Calculated properties

rev-vdW-DF2//r2SCAN+rVV10 predicts that the reaction [C2H5O]* + Ru(tmm)(CO)3 → [C2H5O]Ru(tmm)(CO)2* + CO (Ru(tmm)(CO)3 = tricarbonyl(trimethylenemethane)ruthenium) at a full inhibitor layer of ethanol (bound by EtOH → C2H5O* + ½ H2; 5.9 per nm²), less one molecule per cell, on clean molybdenum (110) surface (surface cell area 1.54 nm²) (remark: not checked against measurements; a lower path may exist; from a constrained structure, not a true saddle; the reference layer relaxed to a lower form; the top may be a constrained point on the way into the layer) has a ΔE<sub>TS</sub> (vs. separated reactants) of 0.73 eV. rev-vdW-DF2//r2SCAN+rVV10 gives the reaction [C2H5S2]* + Ru(tmm)(CO)3 → [C2H5S2]Ru(tmm)(CO)2* + CO (Ru(tmm)(CO)3 = tricarbonyl(trimethylenemethane)ruthenium) at a full inhibitor layer of 1,2-ethanedithiol (bound by ethanedithiol → C2H5S2* + ½ H2; 3.4 per nm²), less one molecule per cell, on bare TiN(100) surface (surface cell area 1.78 nm²) (remark: not checked against measurements; a higher saddle may lie on the way; an unconfirmed saddle; the reference layer relaxed to a lower form) a ΔE<sub>TS</sub> (vs. separated reactants) of 0.98 eV and an E<sub>a</sub> from the adsorbed state of 1.69 eV. rev-vdW-DF2//r2SCAN+rVV10 predicts that the reaction Ta(NtBu)(NMe2)3 → Ta(NtBu)(NMe2)2* + NMe2* (Ta(NtBu)(NMe2)3 = (tert-butylimido)tris(dimethylamido)tantalum) at a full inhibitor layer of butanethiol (bound by BuSH → C4H9S* + ½ H2; 6.1 per nm²) on clean copper (111) surface (surface cell area 1.48 nm²) (remark: not checked against measurements; a higher saddle may lie on the way; a surface atom is drawn up, over an unknown barrier; from a constrained structure, not a true saddle; includes a rearrangement of the surface) has a ΔE<sub>TS</sub> (vs. separated reactants) of 1.63 eV, an E<sub>a</sub> from the adsorbed state of 2.16 eV and a ΔE‡ shift of the TS level by the inhibitor (inhibited − uninhibited, best site on each) of 2.40 eV. rev-vdW-DF2//r2SCAN+rVV10 gives the reaction MoO2Cl2 → MoO2Cl* + Cl* at a full inhibitor layer of 3-hexyne (bound by hexyne + H* → C6H11*; 2.8 per nm²), less one molecule per cell, on native oxide of Co metal (wurtzite CoO(0001) model, 5.7 bridging OH groups per nm²) (surface cell area 1.40 nm²) (remark: not checked against measurements; a lower path may exist; a surface atom is drawn up, over an unknown barrier; the reference layer relaxed to a lower form; the top may be a constrained point on the way into the layer; this method nearly closes the oxide's gap) a ΔE<sub>TS</sub> (vs. separated reactants) of -0.14 eV and a ΔE‡ shift of the TS level by the inhibitor (inhibited − uninhibited, best site on each) of 1.93 eV.